formula  system  method  remark  result
TiN(100) (clean surface)  reaction Mo(MeCp)(CO)2(NO) → Mo(MeCp)(CO)2(NO)* (between the inhibitors; Mo(MeCp)(CO)2(NO) = dicarbonyl(methylcyclopentadienyl)(nitrosyl)molybdenum) at a full inhibitor layer of acetylacetone (enol) (bound by Hacac → C5H7O2* + ½ H2; 3.4 per nm²), less one molecule per cell,, A = 1.78 nm² per cell  r2SCAN+rVV10  not checked against measurements; the top may be a constrained point on the way into the layer  ETS relative to the separated reactants -0.12 eV; energy barrier with respect to the adsorbed state 0.47 eV
amorphous HfO2 with 6.7 OH per nm²  reaction O-H* + HfCp(NMe2)3 → O-Hf(C5H5)(NMe2)2* + HNMe2 (HfCp(NMe2)3 = (cyclopentadienyl)tris(dimethylamido)hafnium) at a full inhibitor layer of butanethiol (bound by BuSH + OH* → C4H9S* + H2O; 3.3 per nm²), less one molecule per cell,, 1.19 nm² cell  optB88-vdW//r2SCAN+rVV10  not checked against measurements; an unconfirmed saddle; one patch of a glass that a learned potential made  ETS relative to the separated reactants -0.91 eV; energy barrier with respect to the adsorbed state 0.17 eV; inhibitor-induced shift in transition-state energy (inhibited minus uninhibited surface, each at its best site) 0.82 eV
amorphous Si3N4 with 4.3 NH2 and 4.3 NH per nm²  reaction [C4H10O3Si]H* + HfCp(NMe2)3 → [C4H10O3Si]Hf(C5H5)(NMe2)2* + HNMe2 (HfCp(NMe2)3 = (cyclopentadienyl)tris(dimethylamido)hafnium) at a full inhibitor layer of butyltrihydroxysilane (bound by Si(nBu)(OH)3 + NH2* → SiC4H11O3* + NH3; 3.4 per nm²), 1.16 nm² cell  ωB97M-V//r2SCAN+rVV10  not checked against measurements; an unconfirmed saddle; its edge-sharing tetrahedra may be unusually reactive; one patch of a glass that a learned potential made; the slab has a lower form  ETS relative to the separated reactants -0.40 eV; energy barrier with respect to the adsorbed state 0.50 eV
amorphous SiO2 with 4.1 OH per nm²  reaction O-H* + HfCp(NMe2)3 → O-Hf(C5H5)(NMe2)2* + HNMe2 (HfCp(NMe2)3 = (cyclopentadienyl)tris(dimethylamido)hafnium) at a full inhibitor layer of methanesulfonic acid (bound by MeSO3H + OH* → CH3SO3* + H2O; 3.4 per nm²), 1.45 nm² cell  optB88-vdW//r2SCAN+rVV10  not checked against measurements; from a constrained structure, not a true saddle; one patch of a glass that a learned potential made; the slab has a lower form  ETS relative to the separated reactants 1.17 eV; energy barrier with respect to the adsorbed state 2.16 eV; inhibitor-induced shift in transition-state energy (inhibited minus uninhibited surface, each at its best site) 3.07 eV
clean (110) facet of W  reaction [CHO2]* + MoCl5 → Cl* + [CHO2]MoCl4* at a full inhibitor layer of HCOOH (bound by HCOOH → CHO2* + ½ H2; 7.4 per nm²), A = 1.48 nm² per cell  rev-vdW-DF2//r2SCAN+rVV10  not checked against measurements  ETS relative to the separated reactants -0.18 eV; energy barrier with respect to the adsorbed state 1.50 eV; reaction energy with the products still adsorbed, referenced to the separated reactants -1.14 eV
amorphous Al2O3 with 7.2 OH per nm²  reaction Hf(MeCp)2Me(OMe) → Hf(MeCp)2(OMe)* + Me* (Hf(MeCp)2Me(OMe) = methoxo(methyl)bis(methylcyclopentadienyl)hafnium), 2.22 nm² cell  ωB97M-V//r2SCAN+rVV10  r2SCAN+rVV10 missed its lab check on barriers; one patch of a glass that a learned potential made; the slab has a lower form  ETS relative to the separated reactants -0.40 eV
SiO2 glass with six Si atoms per OH group (represented by Si36O75H6)  reaction Si-O + H2O → Si-OH + H-O of one molecule with one Si-O bond, one bond selected for low E_product, r = 1.62 Å, θ(Si–O–Si) = 152°, nearest neighbors of attacked Si: 4 O, of leaving O: 2 Si  r2SCAN+rVV10  barely checked against measurements; the glass is a bond-switching model; probably about 0.2 eV too low, to judge by coupled cluster on molecules  transition-state energy relative to the gas-phase molecule and pristine glass 0.86 eV; reaction barrier measured from the molecule's most stable state beside the bond 1.66 eV
clean (111) facet of Cu  reaction RuO4 → RuO3* + O* at a full inhibitor layer of pyrrole (bound by pyrrole → C4H4N* + ½ H2; 4.0 per nm²), less one molecule per cell,, A = 1.48 nm² per cell  r2SCAN+rVV10  not checked against measurements  ETS relative to the separated reactants -2.53 eV; energy barrier with respect to the adsorbed state 1.02 eV; inhibitor-induced shift in transition-state energy (inhibited minus uninhibited surface, each at its best site) 0.28 eV
bare Ru(0001)  reaction [C2H3O2]* + RuCpEt(CO)2 → [C2H3O2]Ru(C5H5)Et(CO)* + CO (RuCpEt(CO)2 = dicarbonyl(cyclopentadienyl)(ethyl)ruthenium) at a full inhibitor layer of acetic acid (bound by AcOH → C2H3O2* + ½ H2; 7.6 per nm²), 1.57 nm² cell  rev-vdW-DF2//r2SCAN+rVV10  not checked against measurements; a higher saddle may lie on the way; an unconfirmed saddle  ETS relative to the separated reactants 2.72 eV; energy barrier with respect to the adsorbed state 3.12 eV
non-crystalline SiOₓ of composition x = 1.5 (Si44O66 cell)  reaction Si-Si + NH3 → Si-NH2 + H-Si of one molecule with one Si-Si bond, site-averaged over 3 representative bonds  rev-vdW-DF2 on r2SCAN+rVV10 geometries  barely checked against measurements; the glass is a bond-switching model; probably about 0.2 eV too low, to judge by coupled cluster on molecules; many such bonds gave no path  transition-state energy relative to the gas-phase molecule and pristine glass 2.52 eV
clean 2×1-reconstructed Si(001) surface containing rebonded SB steps  reaction AsH2C(CH3)3(g) → AsHC(CH3)3* + H* (dissociative adsorption) at two neighbouring rebonded atoms at a step's foot (bare Si and bare Si), A = 4.73 nm² per surface cell  rev-vdW-DF2//r2SCAN+rVV10  r2SCAN+rVV10 missed its lab check on barriers; the steps were kept buckled, though a level form with spins is lower in some methods  ETS relative to separated reactants -1.21 eV
hydroxylated monoclinic ZrO2(-111), with 4.5 bridging OH per nm²  reaction [C4H8O]H* + Ru(EtCp)2 → [C4H8O]Ru(EtCp)* + EtCpH (Ru(EtCp)2 = bis(ethylcyclopentadienyl)ruthenium) at a full inhibitor layer of butanal (bound by butanal + H* → C4H9O*; 3.0 per nm²), 1.33 nm² cell  rev-vdW-DF2//r2SCAN+rVV10  not checked against measurements; from a constrained structure, not a true saddle  ETS relative to the separated reactants 1.44 eV; energy barrier with respect to the adsorbed state 1.98 eV